r2SCAN+D3(BJ) gives a sheet of ScTeI (space group Pmmn) (2 layers) an energy of cleavage of 0.25 J m⁻².
rVV10 gives a sheet of SrCaI4 (space group P2/m) (2 layers) an energy of cleavage of 0.23 J m⁻².
r2SCAN+rVV10 predicts that a sheet of Ni5AsTe2 (space group I4/mmm) (1 layer) has an energy of cleavage of 0.48 J m⁻².
r2SCAN+rVV10 gives a sheet of NbCr2Se6 (space group C2/m) (1 layer) an energy of cleavage of 0.40 J m⁻².
PET-MAD-S 1.6+D3(BJ) (machine-learned potential) gives a sheet of tetragonal BiOBr (3 layers) an energy of cleavage of 0.35 J m⁻².
rVV10 gives a sheet of PdV2Te6 (space group C2/m) (1 layer) an energy of cleavage of 0.53 J m⁻².
r2SCAN+D3(BJ) predicts that a sheet of ScOCl (space group Pmmn) (3 layers) has an energy of cleavage of 0.23 J m⁻².
optB88-vdW gives a sheet of PdNb2Te6 (space group C2/m) (2 layers) an energy of cleavage of 0.40 J m⁻².
r2SCAN+D3(BJ) predicts that a sheet of V2Te3 (space group C2/m) (2 layers) has an energy of cleavage of 0.47 J m⁻².
r2SCAN+D3(BJ) gives a sheet of SbSe (space group C2/m) (3 layers) an energy of cleavage of 0.39 J m⁻².
r2SCAN+D3(BJ)-ATM gives a sheet of AsSBr (space group P21/m) (1 layer) an energy of cleavage of 0.19 J m⁻².
PET-OMAD-S+D3(BJ) (machine-learned potential) predicts that a sheet of Sn3O4 (space group P21/c) (2 layers) has an energy of cleavage of 0.66 J m⁻².
r2SCAN+D3(BJ) predicts that a sheet of TiBr2 (space group C2/m) (1 layer) has an energy of cleavage of 0.29 J m⁻².
rVV10 predicts that a sheet of ZnTe (space group R-3m) (2 layers) has an energy of cleavage of 0.37 J m⁻².
r2SCAN+rVV10 predicts that a sheet of MnSn2O2Cl2 (space group C2/m) (1 layer) (remark: not the ground state) has an energy of cleavage of 0.29 J m⁻².
r2SCAN+D3(BJ) predicts that a sheet of AlPS4 (space group C2/m) (3 layers) has an energy of cleavage of 0.31 J m⁻².